Computed values

We ran DFT (r2SCAN) on Ru7Y4Ge6 [Im-3m] and found that its L* is 78, its CIELAB red-green coordinate a* is 5, its color parameter b* is 3 and its C* (CIELAB color) is 6.

When Ga3Ni2Sr2 [C2/m] is calculated with DFT (r2SCAN), the L* is 75, the CIELAB red-green coordinate a* is 0.00, the color parameter b* is 1 and the C* (CIELAB color) is 1.

When Ga2CuNi2 [P4/mbm] is calculated with DFT (r2SCAN), the L* is 79, the CIELAB red-green coordinate a* is -4, the color parameter b* is 0.00 and the C* (CIELAB color) is 4.

When Sr2Ni4Sb3As [P-4m2] is calculated with DFT (r2SCAN), the L* is 69, the CIELAB red-green coordinate a* is 8, the color parameter b* is 11 and the C* (CIELAB color) is 14.

When O3-NaTiS2 [R-3m] is calculated with DFT (r2SCAN), the L* is 52, the CIELAB red-green coordinate a* is -3, the color parameter b* is -8 and the C* (CIELAB color) is 9.

We ran DFT (r2SCAN) on FePt4CuGa2 [P4/mmm] and found that its L* is 78, its CIELAB red-green coordinate a* is -2, its color parameter b* is 7 and its C* (CIELAB color) is 8.

When Ni2Sr3Ge3 [Cmcm] is calculated with DFT (r2SCAN), the L* is 71, the CIELAB red-green coordinate a* is 4, the color parameter b* is 4 and the C* (CIELAB color) is 6.

When PtLa4PSe2 [P2/m] is calculated with r²SCAN+rVV10, the L* is 55, the CIELAB red-green coordinate a* is -6, the color parameter b* is -7 and the C* (CIELAB color) is 9.